Computed values

CaAlH$_{5}$ (calcium aluminum hydride) (P2$_{1}$/c) (calculated at 600 K) was studied in r²SCAN, where its median mean free path of heat carriers equals 13 nm, its median v$_{g}$ of heat-carrying phonons equals 3.6 km s⁻¹ and its median lifetime of heat-carrying phonons equals 2.6 ps.

Sc$_{2}$Te$_{3}$ (scandium telluride) (P$\bar{3}$1c) (calculated at 300 K) was studied in r2SCAN+rVV10, where its median mean free path of heat carriers equals 54 nm, its median v$_{g}$ of heat-carrying phonons equals 2.0 km s⁻¹ and its median lifetime of heat-carrying phonons equals 26 ps.

MoO$_{3}$ (molybdenum oxide) (P6$_{3}$) (calculated at 600 K) was studied in r²SCAN, where its median mean free path of heat carriers equals 15 nm, its median v$_{g}$ of heat-carrying phonons equals 3.2 km s⁻¹ and its median lifetime of heat-carrying phonons equals 4.1 ps.

Within r²SCAN, CaCuP$_{2}$O$_{7}$ (P2$_{1}$/c) (calculated at 600 K) is found to have a median mean free path of heat carriers of 8.7 nm, a median v$_{g}$ of heat-carrying phonons of 3.1 km s⁻¹ and a median lifetime of heat-carrying phonons of 2.3 ps.

MgRh$_{2}$SnO$_{6}$ (magnesium rhodium tin oxide) (R3) (calculated at 600 K) was studied in r²SCAN, where its median mean free path of heat carriers equals 59 nm, its median v$_{g}$ of heat-carrying phonons equals 3.4 km s⁻¹ and its median lifetime of heat-carrying phonons equals 14 ps.

MgCr2SnSe6 (R3) (at 600 K) was studied in r²SCAN, where its median mean free path of heat carriers equals 33 nm, its median v$_{g}$ of heat-carrying phonons equals 2.4 km s⁻¹ and its median lifetime of heat-carrying phonons equals 11 ps.

Rb2CeSc2S6 (C2/m) (at 300 K) was studied in r2SCAN+rVV10, where its median mean free path of heat carriers equals 15 nm, its median v$_{g}$ of heat-carrying phonons equals 2.2 km s⁻¹ and its median lifetime of heat-carrying phonons equals 7.6 ps.

Within r2SCAN+rVV10, Ba$_{4}$SnP$_{4}$ (barium tin phosphide) (P4$_{2}$/nmc) (calculated at 600 K) is found to have a median mean free path of heat carriers of 28 nm, a median v$_{g}$ of heat-carrying phonons of 2.0 km s⁻¹ and a median lifetime of heat-carrying phonons of 12 ps.

CuMg$_{2}$V$_{2}$O$_{8}$ (copper magnesium vanadium oxide) (P2$_{1}$/c) (calculated at 300 K) was studied in r²SCAN, where its median mean free path of heat carriers equals 39 nm, its median v$_{g}$ of heat-carrying phonons equals 3.6 km s⁻¹ and its median lifetime of heat-carrying phonons equals 9.9 ps.

ZrCl$_{3}$ (zirconium chloride) (C2/m) (calculated at 300 K) was studied in r2SCAN+rVV10, where its median mean free path of heat carriers equals 23 nm, its median v$_{g}$ of heat-carrying phonons equals 2.1 km s⁻¹ and its median lifetime of heat-carrying phonons equals 9.5 ps.

LaIrO$_{3}$ (lanthanum iridium oxide) (Pnma) (calculated at 300 K) was studied in r²SCAN, where its median mean free path of heat carriers equals 26 nm, its median v$_{g}$ of heat-carrying phonons equals 2.5 km s⁻¹ and its median lifetime of heat-carrying phonons equals 8.7 ps.

α-CaZn$_{2}$(PO$_{4}$)$_{2}$ (calculated at 600 K) was studied in r²SCAN, where its median mean free path of heat carriers equals 14 nm, its median v$_{g}$ of heat-carrying phonons equals 2.8 km s⁻¹ and its median lifetime of heat-carrying phonons equals 3.6 ps.